| Compound | Space group | Case | Functional | Remark | Result |
|---|---|---|---|---|---|
| Y3Pd2Mg | P4/mmm, no. 123 | - | HSE06 | - | calculated band-gap energy 0.0 eV |
| SnSc4Te7 | P-3m1, no. 164 | - | PET-MAD-S 1.6 (machine-learned potential) | doubtful: it includes the strain energy of another functional's geometry | E_form -1.2 eV atom⁻¹ |
| La2Sc2HfZrPt4 | C222 | - | r2SCAN | - | Debye temperature from elastic constants 195.0 K |
| Nb4Ta3Mo2 | P-3m1, no. 164 | - | HSEsol+SOC | - | calculated band-gap energy 0.0 eV |
| PtAgF6 | R-3, no. 148 | +2% uniaxial strain along [1-100] | PET-MAD-S 1.6 (machine-learned potential) | - | V/N 14 Å³ per atom |
| anti-La2O3-type Mg3N2 | - | -1.5% biaxial strain in the (11-20) plane | PBEsol | - | hole effective mass m_h* harmonically averaged over directions 0.412 mₑ; strain energy E_s 3.594 meV/atom; mean in-plane stress σ_∥ (positive = tensile) -3.076 GPa |
| ordered Mg0.2Hg0.4Zn0.4Te | C222, no. 21 | - | PET-OMat-S (machine-learned potential) | - | V/N 33 Å³ per atom |
| LaPtSi2 | Cmcm, no. 63 | - | HSE06 | - | calculated band-gap energy 0.0 eV |